First-principles data

Nb in place of one Ni atom 2.1 Å below the Al/Ni-terminated NiAl(110) surface | rev-vdW-DF2 | z(Nb) − z(top atoms of clean surface) -1.81 Å | deviation of the niobium atom from the regular lattice position 0.33 Å | Nb–Ni nearest-neighbour distance 2.56 Å | Nb–Al nearest-neighbour distance 2.63 Å | Bader charge on Nb -0.25 e | maximum atomic displacement d_max in the host 0.41 Å
O vacancy near the interface of orthorhombic Hf0.5Zr0.5O2(100) on amorphous Al2O3, layer: amorphous Al2O3, distance from interface 2: 0.1 Å, bonded atoms: 2 Al + 1 Hf + 1 Zr | HISS (remark: one site in one model; a broken-symmetry spin state; the same calculation in HSE06 missed its lab check) | effective correlation energy U_eff at charge state -1 0.46 eV